Calculated properties

Formula, Case, Functional, Remark, "Change in apparent activation energy relative to the clean surface, both measured from the gas phase [eV]"
"*HCOOH → *HCOO + *H on C6H6*-precovered Mo(321), 1.2 C6H6* nm⁻²", A = 1.67 nm², RPBE//rev-vdW-DF2, the clean surface's cell may differ in width, -0.16
"elementary step H2O* ⟶ OH* + H* on a Ru(10-15) surface precovered with 2,3-dimethylbutadiene at 1.2 nm⁻²", "1.69 nm² cell, dmbd: 2,3-dimethylbutadiene", rev-vdW-DF2, this method missed its lab check on clean surfaces' barriers; the clean surface's cell may differ in width, 0.00
reaction Ir(cod)(Cp)* → Ir(cyclo[CCHCHCHCH])(cod)* + H* on Ir(211) precovered with 7.7 CO per nm², "1.82 nm² cell, cod: 1,5-cyclooctadiene", r2SCAN+rVV10//rev-vdW-DF2, "the same calculation in rev-vdW-DF2 missed its lab check on clean surfaces' barriers; the saddle has no imaginary mode on a rigid slab; the barrier may be too low, as DFT didn't follow the whole path; the clean surface was searched harder than the layer; it binds differently on the clean surface; the clean surface's value is doubtful", 2.25
H2O* → OH* + H* on Rh(111) at a MeCp precoverage of 1.9 nm⁻², A = 1.57 nm², r2SCAN+rVV10//rev-vdW-DF2, the same calculation in rev-vdW-DF2 missed its lab check on clean surfaces' barriers; the slab's lower magnetic state isn't used; it binds differently on the clean surface; the clean surface's cell may differ in width, -0.08